First-principles data

According to SCAN, V6Ga2CN (C2/m) (remark: doubtful: it includes the strain energy of another functional's geometry) has an enthalpy of mixing ΔH_mix from the Cmcm end members V3GaC and V3GaN of -1.945 meV atom⁻¹.